Sc$_4$GaCBi [Cmcm]
functional: r2SCAN meta-GGA
imaginary dielectric function ε$_2$ (interband only) at 3 eV: 13
imaginary dielectric function ε$_2$ (interband only) at 5 eV: 8.5

ScRhGa$_5$ [P4/mmm]
functional: r2SCAN meta-GGA
shortest Rh–Ga bond length: 2.51 Å
shortest Ga–Ga bond length: 2.73 Å
shortest Sc–Ga bond length: 2.87 Å

LaPdCuAs$_2$ [I$\bar{4}$m2]
functional: r2SCAN meta-GGA
partial DOS of La 5d states at E$_F$ per eV and La atom: 0.57
partial DOS of La 4f states at E$_F$ per eV and La atom: 0.14
partial DOS of Pd 4d states at E$_F$ per eV and Pd atom: 0.34
partial DOS of Cu 3d states at E$_F$ per eV and Cu atom: 0.12
partial DOS of As 4s states at E$_F$ per eV and As atom: 0.056
partial DOS of As 4p states at E$_F$ per eV and As atom: 0.47

RhAg2TlCl8 [#10]
functional: r²SCAN+rVV10
electric field gradient (EFG) V$_{zz}$ at thallium nuclei: 19.9 ×10²¹ V/m²
electric field gradient asymmetry η at the thallium nucleus: 0.69
electric field gradient (EFG) V$_{zz}$ at silver nuclei: 5.47 ×10²¹ V/m²
electric field gradient asymmetry η at the silver nucleus: 0.80
electric field gradient (EFG) V$_{zz}$ at rhodium nuclei: -6.73 ×10²¹ V/m²
electric field gradient asymmetry η at the rhodium nucleus: 0.04

MnRh6Ga5 [Cmmm]
functional: r2SCAN meta-GGA
4p orbital population per Ga atom (occupied states): 2.1
occupied Ga 4p band centre relative to E$_F$: -4.65 eV

La$_3$SiN [Pnma]
functional: r²SCAN+rVV10
plasma energy: 2.39 eV
√⟨v_F²⟩: 2.54 ×10⁵ m/s
λ × ρ$_0$: 23.6 ×10⁻¹⁶ Ω m²
lowest plasma frequency ω$_p$: 2.16 eV
largest principal plasma frequency: 2.70 eV
ρλ product along the best axis: 19.9 ×10⁻¹⁶ Ω m²

YRhSb [Pnma]
functional: r2SCAN meta-GGA
mean Bader basin volume V$_{Bader}$ of Y: 15.6 Å3
mean Bader basin volume V$_{Bader}$ of Rh: 23.0 Å3
mean Bader basin volume V$_{Bader}$ of Sb: 25.0 Å3

Zr$_2$AlSb$_3$ [P$\bar{4}$m2]
functional: r2SCAN meta-GGA
remark: metallic, and in good metals electrons carry most of the heat
electron thermal conductivity k$_e$ at 300 K (WF law): 24 W/m-K
B/G: 1.47
compressional wave velocity: 5.14 km/s
transverse sound velocity: 3.07 km/s
average speed of sound: 3.40 km/s
characteristic Debye temperature Θ: 358 K
κ$_{min}$: 0.78 W/m-K

Ba$_2$MnS$_4$ [I4/mmm]
functional: r²SCAN+rVV10
ε$_1$ at 633 nm: 5.7
imaginary part of the relative permittivity at 633 nm: 4.6

Cs$_2$Bi$_3$ [Fmmm]
functional: r²SCAN+rVV10
L* (CIELAB colour): 63
a* value: 0.00
b* coordinate in CIELAB colour space: 0.00
CIELAB chroma: 0.00

HfPdCuZn [F-43m]
functional: r2SCAN meta-GGA
wavelength at the reflectance minimum: 500 nm
reflectance at the dip: 26 %

K$_3$IrO$_5$ [P3$_1$21]
functional: r2SCAN meta-GGA
mean Bader charge on potassium atoms: 0.86 e
mean Bader charge on iridium atoms: 2.30 e
mean Bader charge on oxygen atoms: -0.98 e

Ba$_3$CaPt$_8$ [R3m]
functional: r2SCAN meta-GGA
absorption cross section per particle volume (C$_{abs}$/V) for a small sphere immersed in water, 400 to 700 nm: 19 μm²/μm³
absorption cross section per particle volume (C$_{abs}$/V) for a small sphere immersed in water, 700 to 1350 nm: 5.0 μm²/μm³

C$_9$H$_{13}$F$_6$N$_2$O$_2$PRu [P1]
functional: r²SCAN+rVV10
m$_h$* along [101]: 11 mₑ

TaVCo$_2$ [P4/mmm]
functional: r2SCAN meta-GGA
DOS at E$_F$: 0.47 per eV per atom

Ba$_{12}$In$_3$O$_4$ [Im$\bar{3}$]
functional: r²SCAN+rVV10
shortest Ba–O bond length: 2.75 Å
shortest Ba–In bond length: 3.70 Å